Calculated properties

1. gas-phase dissociative electron attachment e⁻ + isoprene → CH3C(CH2)CCH2 + H⁻, parent molecule: 2-methyl-1,3-butadiene: B2GP-PLYP-D3(BJ)//ωB97X-D3(BJ) (remark: not checked against measurements) E$_{th}$ (thermochemical, 0 K) 3.74 eV
2. gas-phase DI channel e⁻ + ScCl$_3$ → 2e⁻ + ScCl$_2$⁺ + Cl: CCSD(T)//ωB97X-D3(BJ) (remark: not checked against measurements) E$_{th}$ (thermochemical, 0 K) 12.38 eV
3. dissociative electron attachment to gas-phase MoO$_2$ClBr yielding MoO$_2$Br⁻ + Cl: r2SCAN-D4//ωB97X-D3(BJ) (remark: not checked against measurements; a ground state's spin is unsure) E$_{th}$ (thermochemical, 0 K) 1.98 eV
4. electron-impact cracking of Ta(OH)$_3$ gas to Ta(OH)$_2$⁺ + OH + 2e⁻: PBE0-D3(BJ)//ωB97X-D3(BJ) (remark: not checked against measurements; a ground state's spin is unsure) E$_{th}$ (thermochemical, 0 K) 12.03 eV
5. formation of the RhF⁺/O⁻ ion pair in electron collisions with free RhOF molecules: r2SCAN-D4//ωB97X-D3(BJ) (remark: not checked against measurements) E$_{th}$ (thermochemical, 0 K) 12.05 eV
6. gas-phase ion-pair formation e⁻ + Se(OH)(OEt) → Se(OEt)⁺ + OH⁻ + e⁻: ωB97M-V//ωB97X-D3(BJ) (remark: not checked against measurements) E$_{th}$ (thermochemical, 0 K) 9.69 eV
7. gas-phase electron-impact dissociative ionization SiCl$_2$(NH$_3$) + e⁻ → NH$_3$⁺ + SiCl$_2$ + 2e⁻: r2SCAN-D4//ωB97X-D3(BJ) (remark: not checked against measurements) E$_{th}$ (thermochemical, 0 K) 10.84 eV
8. electron-impact cracking of BH$_2$(NCO) gas to BH$_2$⁺ + NCO + 2e⁻: PBE0-D3(BJ)//ωB97X-D3(BJ) (remark: not checked against measurements) E$_{th}$ (thermochemical, 0 K) 14.30 eV